compound  space group  system  functional  remark  result  lab value
LaBr2I  Cmcm, no. 63  -  PBEsol  -  ε∞ (isotropic average) 5.054; mean long-wavelength refractive index 2.248  -
SiO2 (silica)  P2_1/c, no. 14  -  r²SCAN+D4  -  ε∞ (isotropic average) 2.200; mean long-wavelength refractive index 1.483  SiO2 (amorphous): electronic permittivity = 2.15 (high-frequency dielectric constant); SiO2 (amorphous, fused quartz): refractive index = 1.46 (visible)
Al2SnSe (aluminum tin selenide)  I-42d, no. 122  +3% biaxial strain in the (110) plane  r²SCAN+D3(BJ)-ATM  doubtful  ε∞ (isotropic average) 11.39; mean long-wavelength refractive index 3.375  -
Rb2Li2MgZnSe4  C222, no. 21  -  PBEsol  -  ε∞ (isotropic average) 4.758; mean long-wavelength refractive index 2.181  -
Sr2Ca4GeO8  I4/mmm, no. 139  -  r²SCAN  -  ε∞ (isotropic average) 3.393; mean long-wavelength refractive index 1.842; double refraction (ne − no) 0.007  -
RbCd2BO3Br2  R32, no. 155  -  PBEsol  -  ε∞ (isotropic average) 2.727; mean long-wavelength refractive index 1.651; double refraction (ne − no) 0.036  -
K2SnBrI3  Immm, no. 71  -  HLE16  doubtful  ε∞ (isotropic average) 4.049; mean long-wavelength refractive index 2.012  -
chalcopyrite zinc germanium phosphide  -  +2.25% shear strain between [100] and [001]  PBEsol  doubtful  ε∞ (isotropic average) 12.31; mean long-wavelength refractive index 3.509  unstrained ZnGeP2 (chalcopyrite, I-42d): electronic permittivity = 10.07, refractive index = 3.09
Rb2ZrCl2Br4  C2/m, no. 12  +2% uniaxial strain along [010], other dimensions held  PBEsol  -  ε∞ (isotropic average) 3.424; mean long-wavelength refractive index 1.851  -
Ti3Pt3Ge2Pb  I-4m2, no. 119  -  PBEsol  doubtful  ε∞ (isotropic average) 20.91; mean long-wavelength refractive index 4.573  -
CsAgPbF6  P312  on the lattice of CsNaPbF6  PBEsol  doubtful  ε∞ (isotropic average) 2.464; mean long-wavelength refractive index 1.570  -
FrIn2Cl3  I4/mmm  -  r²SCAN  -  ε∞ (isotropic average) 3.599; mean long-wavelength refractive index 1.897  -
InGaAlP3 (indium gallium aluminum phosphide)  P6_3mc, no. 186  -  r²SCAN+D4  -  ε∞ (isotropic average) 8.650; mean long-wavelength refractive index 2.941  -
TlCdBiCl6 (thallium cadmium bismuth chloride)  P312, no. 149  -  EV93  -  ε∞ (isotropic average) 3.312; mean long-wavelength refractive index 1.820; double refraction (ne − no) -0.077  -
La2CdPbO4Br2  Amm2, no. 38  -  PBEsol  -  ε∞ (isotropic average) 4.844; mean long-wavelength refractive index 2.201  -
CsSrCO3F  P-6m2, no. 187  +1.5% biaxial strain in the (11-20) plane, other dimensions held  GAM  -  ε∞ (isotropic average) 2.470; mean long-wavelength refractive index 1.571  -
LaMoN3 (lanthanum molybdenum nitride)  Pmc2_1, no. 26  +1.6% uniaxial strain along [010]  PBEsol  doubtful  ε∞ (isotropic average) 14.38; mean long-wavelength refractive index 3.792  -
GaNbO4  C2/m  -  r²SCAN  -  ε∞ (isotropic average) 4.213; mean long-wavelength refractive index 2.053  -
Al3BP3As  Pmm2  +0.75% biaxial strain in the (001) plane  r²SCAN  doubtful  ε∞ (isotropic average) 8.547; mean long-wavelength refractive index 2.924  -
ScInCO  P63mc  -  PBEsol  doubtful  ε∞ (isotropic average) 9.308; mean long-wavelength refractive index 3.051  -
Ba2TeH2  I4/mmm, no. 139  -  r²SCAN  -  ε∞ (isotropic average) 5.126; mean long-wavelength refractive index 2.264; double refraction (ne − no) -0.034  -
rock-salt aluminum nitride  -  -  r²SCAN  -  ε∞ (isotropic average) 4.749; mean long-wavelength refractive index 2.179; double refraction (ne − no) 0.000  AlN (P63mc): electronic permittivity = 4.6, refractive index = 2.15 (infrared)
InGaScP3 (indium gallium scandium phosphide)  P6_3mc, no. 186  -  r²SCAN  doubtful  ε∞ (isotropic average) 9.092; mean long-wavelength refractive index 3.015  -
HfO2 (hafnium oxide)  Pca2_1, no. 29  -  r²SCAN+D3(BJ)-ATM  -  ε∞ (isotropic average) 4.700; mean long-wavelength refractive index 2.168  HfO2 (phase not stated): electronic permittivity = 4 (from refractive index squared), refractive index = 1.95 (infrared)
MgZn3SSe3  Pmm2  -  r²SCAN  -  ε∞ (isotropic average) 5.567; mean long-wavelength refractive index 2.360  -
NaIn2I3 (sodium indium iodide)  Immm, no. 71  -3% biaxial strain in the (010) plane  r²SCAN  -  ε∞ (isotropic average) 5.807; mean long-wavelength refractive index 2.410  -
Lu2S2O6ClF  Pm, no. 6  -  PBEsol  -  ε∞ (isotropic average) 2.897; mean long-wavelength refractive index 1.702  -
chalcopyrite AgGaSe2  I-42d  -  r²SCAN  doubtful  ε∞ (isotropic average) 7.772; mean long-wavelength refractive index 2.788  electronic permittivity = 6.8 (298 K), refractive index = 2.8 (chalcopyrite)
RbAuSeS  Pmc2_1, no. 26  -  r²SCAN  -  ε∞ (isotropic average) 6.192; mean long-wavelength refractive index 2.488  -
CsScTe2  P63/mmc  -  LDA  doubtful  ε∞ (isotropic average) 8.941; mean long-wavelength refractive index 2.990  -
RbK2Cu3Cl6 (rubidium potassium copper chloride)  C2/m, no. 12  -  PBEsol  -  ε∞ (isotropic average) 2.294; mean long-wavelength refractive index 1.514  -
Sr3Al2MoO9 (strontium aluminum molybdenum oxide)  P-3m1, no. 164  -  PBEsol  -  ε∞ (isotropic average) 5.101; mean long-wavelength refractive index 2.259  -